compound & symmetry & theory & density of electronic states at εF [per eV per atom] \\
\hline
Zr2CoGe2 & C2/m & r2SCAN & 0.36 \\